DFT results

Q: What does GFN1-xTB (tight binding) give for ordered Ga₀.₅Al₀.₅Sb₀.₂₅As₀.₇₅ in Cm?
A: The Debye temperature derived from elastic moduli is 263.2 K.